At the kinetic Monte Carlo on r2SCAN (VASP) level, oxygen on a monolayer of Rh on Pt(111), after 3 L of O2 at 350 K shows a coverage of adsorbed oxygen of 0.09 ML.

At the r2SCAN (VASP, relaxed, k points: 4, spin orbit: False) level, Sb for Ge in plane 3 (site 4, with 1 Ti, 1 Ge and 3 Si as neighbours) at a contact of amorphous Ti0.33(Si,Ge)0.67 on Si0.5Ge0.5, sample 4 shows a bulk-to-site segregation energy of -0.33 eV, an electron barrier height shift of -0.350 eV and an added volume ΔV from the dopant of 6.03 Å^3.

At the HSE06 (VASP, unrelaxed) level, As for Ge in plane 4 (site 3, with 1 Ge and 3 Si as neighbours) at a contact of amorphous Ti0.50(Si,Ge)0.50 on Si0.5Ge0.5, sample 6 shows a bulk-to-site segregation energy of -0.48 eV and an electron barrier height shift of -0.760 eV.

According to r2SCAN (our DFT code, on VASP's structure), Se substituting for Ge in plane 3 at the interface of amorphous Ti0.62(Si,Ge)0.38 on Si0.5Ge0.5 (site 3, with 1 Ti, 1 Ge and 2 Si neighbors, sample 3) has a bulk-to-site segregation energy of -2.01 eV and an electron barrier height shift of -0.470 eV.